revPBE run on cubic TiBaO₃, under uniaxial strain of -1% in the [001] direction (remark: doubtful) finished: direction-averaged hole mass m_h (harmonic mean) = 1.116 mₑ
DFT-LDA run on rhombohedral Mg₂SbBr in R3m finished: compression modulus = 24 GPa
DFT (PBE) run on cubic ZrSe₂ in Fm3̄m finished: lowest Γ-point phonon frequency excluding acoustic modes (imaginary reported as negative) = 113.1 1/cm
DFT (PBE) run on trigonal ordered In₀.₅Sc₀.₅N in P3m1 (remark: doubtful) finished: direction-averaged hole mass m_h (harmonic mean) = 0.556 mₑ
DFT (PBE) run on tetragonal MnMgF₄ in P4/mmm finished: volume per atom = 11.2 A^3/atom
PBE+U run on monoclinic BiCs₂PO₄ in C2 finished: effective mass of electrons = 1.00 mₑ
DFT-LDA run on trigonal ordered CuIn₀.₅Al₀.₅O₂ in P3̄m1 finished: volume per atom = 11.5 A^3/atom
DFT (PBEsol) run on rutile-type ZrO₂ finished: single-crystal elastic constant C33 = 450.8 GPa, single-crystal elastic constant C44 = 93.54 GPa
DFT (PBEsol) run on alpha-cristobalite SiO2 in P41212, +2.25% shear strain between [110] and [001] finished: average nearest-neighbor distance ⟨d_NN⟩ = 1.619 Å, shortest Si nearest-neighbour distance = 1.617 Å, maximum distance from Si to its first-shell neighbors = 1.624 Å
SevenNet-0 (machine-learned potential) run on hexagonal Co₂Si in P6₃/mmc finished: E_form = -0.42 eV/atom; vs expt.: Co2Si (Pnma): formation enthalpy = -115 kJ/mol, or -0.399 eV/atom (298 K)
rev-vdW-DF2 run on hexagonal YCl₃ in P6₃/m (remark: doubtful: it includes the strain energy of another functional's geometry) finished: E_form = -2.53 eV/atom; vs expt.: YCl3 (monoclinic, C2/m): formation enthalpy = -1000 kJ/mol (298 K)
PBE+U run on TlFeSi2O6 in C222 finished: volume per atom = 15.9 A^3/atom